formula	symmetry	case	method	remark	result
(100)-oriented MgMnSi surface	#129	9.5 Å slab	HSE06 hybrid DFT	-	calculated electronic band gap 0.00 eV
Sr2SnF8	C2/m	Sb substituting for Sn, 1 in 4	PET-OMat-S (machine-learned potential)	-	substitutional energy 1.71 eV
(101)-oriented Ti3Ru2 surface	#123	6.0 Å slab	r²SCAN+rVV10	-	electronic DOS in a window of about ±0.2 eV centered on the Fermi energy 0.839 states/eV per atom
(100)-oriented TaNbNi surface	#70	5.0 Å slab	r2SCAN meta-GGA	-	electronic DOS in a window of about ±0.2 eV centered on the Fermi energy 1.190 states/eV per atom
Co2B	#140	vanadium substitutional on Co, 25% V doping	PBEsol+DMFT	-	largest long-lived d-shell local moment in the paramagnetic state 0.404 μB; largest unscreened (instantaneous) d-shell local moment 1.815 μB
(101)-oriented Co2ZnAl3 surface	#123	5.5 Å slab	GGA-PBEsol	-	specific surface energy 2.08 J/m^2
(11-20)-oriented MgCd2STe2 surface	#156	6.6 Å slab	GGA-PBEsol	-	CBM depth below vacuum 3.80 eV
Hg2ZnSTe2	Cm	neutral Hg vacancy (site 1 of 4), 36-atom cell, from the pure elements	DFT-LDA	doubtful: it includes the strain energy of another functional's geometry	E_form 1.01 eV